First-principles data

* MnPtSe3S in Pm: MACE-MPA-0 (machine-learned potential) (remark: doubtful: it includes the strain energy of another functional's geometry) energy of formation -0.41 eV per atom
* SrTaNO2 in P4mm, V_{Ta} (q = 0), simulation box of 30 atoms: DD-RSH-CAM theoretical gap between filled and empty levels 1.859 eV, largest spin moment on one atom 2.537 μB
* BaGaAl in P4/nmm: r2SCAN volume 27.9 Å³ per atom
* Mg3Cd4S6Se in Cm, Au_{Cd} (site 1 of 4), sublattice concentration 1/8: r2SCAN+rVV10 net spin moment of the cell 1 μB, largest spin moment on one atom 0.269 μB
* Mg7Pt2Au2 in Imm2, Li substituting for Mg (next to 1 Au, 8 Mg and 3 Pt), 2.86% Li: r2SCAN density of states within about 0.4 eV of the Fermi level 0.326 states/eV per atom
* Ga3Al3P4Sb2 in Cm, Sb_{P} (q = 0) (site 3 of 4), vs. pure elements, 36 atoms/cell: r2SCAN defect formation energy 0.89 eV
* cesium aluminum chloride in Pnma, (100)-oriented surface, 5.8 Å thick layer: r2SCAN ionization potential 7.82 eV
* Ti2CoCu3Al2 in Pm, neutral Co-on-Cu antisite (next to 3 Al, 2 Co, 2 Cu and 2 Ti), 32-atom cell: HISS density of states within about 0.4 eV of the Fermi level 0.396 states/eV per atom
* TaW2Mo in Immm: N12 density of states within about 0.4 eV of the Fermi level 0.450 states/eV per atom
* Mo4S7Te in Cm, V_{Mo} (q = 0) (site 4 of 4), vs. pure elements, 24 atoms/cell: PET-OMat-S+D3(BJ) (machine-learned potential) defect formation energy 4.79 eV
* Ga3AlBAs5 in Imm2, (100)-oriented surface, 7.7 Å thick layer: r2SCAN mean distance to the nearest neighbour 2.326 Å, distance between the film's outermost nuclei 6.934 Å, shortest distance between two atoms 2.030 Å
* CoCrP2 in P21/m, Fe_{Co}, 12.5% Fe doping: HSE06 density of states within about 0.4 eV of the Fermi level 0.346 states/eV per atom
* cadmium(II) iodide, S_{I} in a sheet, sublattice concentration 1/24: r2SCAN ionization potential 6.67 eV
* CuMnNiGeO6 in R3: r2SCAN (remark: not the ground state) density 5.984 g/cm³, mean distance to the nearest neighbour 1.903 Å, lattice constant a 4.930 Å, lattice constant c 13.68 Å, mean distance from Ni to its 6 nearest neighbours 2.058 Å, mean distance from Mn to its 6 nearest neighbours 1.909 Å
* NaSrTa2O6 in Cmmm, neutral O vacancy (site 1 of 3), 30-atom cell, from the pure elements: SevenNet-l3i5 (machine-learned potential) defect formation energy 6.01 eV
* Ca2Ga2O5 in Ima2, Zr substituting for Ga (4-fold site), 1 in 8: HSE06 theoretical widest gap near the Fermi level 3.583 eV, theoretical gap between filled and empty levels 0.000 eV
* Sn2AsTe in R3m, (11-20)-oriented surface, 6.1 Å thick layer: r2SCAN density of states within about 0.2 eV of the Fermi level 0.348 states/eV per atom
* Mn3Sn in P63/mmc, (0001) surface, 6.4 Å film: PBEsol theoretical band gap 0.00 eV
* GaAlAsSb in Pmm2, (010)-oriented surface, 14.6 Å thick layer: HISS (remark: doubtful: it includes the strain energy of another functional's geometry) surface energy 0.69 J/m²
* BaIn2S2Se2 in Cccm: HSE03 theoretical widest gap near the Fermi level 2.822 eV, theoretical gap between filled and empty levels 2.822 eV
* Mg3NiIn3Ge2 in P31m, V_{In} (q = 0), simulation box of 27 atoms: PBEsol density of states within about 0.4 eV of the Fermi level 0.324 states/eV per atom
* ScHCl in R-3m, Cl_{i} (q = 0), simulation box of 24 atoms: r2SCAN+D3(BJ) largest shift of a host atom 0.171 Å
* TaVO5 in P-1: SCAN+rVV10 (remark: doubtful: it includes the strain energy of another functional's geometry) energy of mixing from Ta2O5 and V2O5 in the C2/c structure 18.82 meV/atom
* GeBiSbTe4 in P2, neutral Sb interstitial, 28-atom cell, from the pure elements: HSE06 (remark: doubtful: it includes the strain energy of another functional's geometry) defect formation energy 0.02 eV
* HfZr5P6 in C2/m, Ti substituting for Zr (site 3 of 3), 1 in 15: r2SCAN substitution energy 0.76 eV
* LiNbO3-type ZnGeO3 in R3c, P substituting for O, 1 in 24: LDA net spin moment of the cell 1 μB, largest spin moment on one atom 0.677 μB
* LiSc2NbO6 in R3, Mo_{Nb}, sublattice concentration 1/4: r2SCAN+D3(BJ)-ATM (remark: doubtful: differences from other cells or methods may come from unequal k-meshes, smearings or other settings) largest spin moment on one atom 0.525 μB
* CdHg2SeTe2 in C2, In_{Cd}, sublattice concentration 1/4: OFR2 (remark: doubtful: it includes the strain energy of another functional's geometry) substitution energy 0.44 eV
* HfZr3NbN5 in R3m, B_{i} (q = 0), vs. pure elements, 30 atoms/cell: rev-vdW-DF2 (remark: doubtful: it includes the strain energy of another functional's geometry) defect formation energy 3.99 eV
* NbIr2 in I41/amd: LDA (remark: doubtful: it includes the strain energy of another functional's geometry) energy of formation -0.58 eV per atom
* Mo2RuNi in I4/mmm: r2SCAN density of states within about 0.2 eV of the Fermi level 0.508 states/eV per atom, mean Fermi velocity 6.524 10⁵ m/s
* RuIrO4 in I41md, (100)-oriented surface, 9.5 Å thick layer: LDA (remark: doubtful: it includes the strain energy of another functional's geometry) surface energy 1.98 J/m²